Calculated properties

| crystal | space group | case | method | remark | result |
|---|---|---|---|---|---|
| Cu | Fm-3m | Cl-F pair (Cl on Cu's site and F on Cu's site), 108-site supercell, 4.86 Å apart, on lattice sites 4.37 Å apart, sharing no host neighbours | r2SCAN | this method missed its lab check on indium's pairs in Cu and Ag | binding energy of the complex (positive if association is favoured) -0.007 eV |
| Al | Fm-3m | B-O pair (interstitial B and interstitial O), 108-site supercell | PBEsol on rescaled r2SCAN geometries | not checked against measurements; takes r2SCAN's k-mesh correction, which is too large for this functional | maximum binding energy among the configurations examined (attraction positive) 0.148 eV |